Simulation summary

crystal, symmetry, method, remark, magnetic moment per atom [μB per atom]
IrHf2ScGe2, Cmcm, r2SCAN, -, 0.00
Bi4Cu3La3, I-43d, r2SCANh, -, 0.00
LaNi3, R-3m, r2SCAN+rVV10, the magnetic order is undecided, 0.07
BiSc4Sb3, Pm-3m, r2SCAN+rVV10, -, 0.00
AlBeMgAgSe4, I-4, r2SCAN+rVV10, -, 0.00
Sr3GeO, Pnma, r2SCAN+rVV10, -, 0.00
GaGeSe, R-3m, r2SCAN, -, 0.00
Au2Mo3Si4, I4/mmm, r2SCAN, -, 0.00
Cs2In2O5, C2, r2SCAN, -, 0.00
Ga2Hg2Nb6C3, P-3m1, r2SCAN+rVV10, -, 0.00
Os3YNaSi3, P4/nmm, r2SCAN, -, 0.00
Ba3GeO, Im-3, r2SCAN+rVV10, -, 0.00
CuZrSi, Pnma, r2SCAN, -, 0.00
Zr2N2Po, Pnma, r2SCAN+rVV10, -, 0.00
yttrium scandate (YScO3), R3c, HSE06, -, 0.00
CsAuSiS3, C2/m, r2SCAN+rVV10, -, 0.00
TaSbO5, P21/c, r2SCAN, -, 0.00
AgBa2P, R-3m, r2SCAN, -, 0.00
La3CBi, Pm-3m, r2SCAN+rVV10, -, 0.00
ZnRbP, P63/mmc, r2SCAN, -, 0.00
Al2Ni3Si3, P4/nmm, r2SCAN, -, 0.00
Ni4GeSi7, P-43m, PBEsol, -, 0.00
HfHgO3, R-3c, r2SCANh, -, 0.00
pyrochlore V2Y2O7, -, HSE06, -, 0.18
Ba6SbB3O9, I4/mcm, HSE06, -, 0.00
Zr12Au4C9Bi6, P31m, r2SCAN, -, 0.00
RuAlLa2O6, P21/c, r2SCAN, the magnetic order is undecided, 0.10
Al8Nb3Ti, P4mm, r2SCAN, -, 0.01
MoW3Ga2Cu2O16, P1, HSE06, -, 0.00
Ir2W, Cmcm, r2SCAN, -, 0.00
ZnBeS2, P41212, r2SCAN, -, 0.00
SnHfS3, Pnma, r2SCAN+rVV10, -, 0.00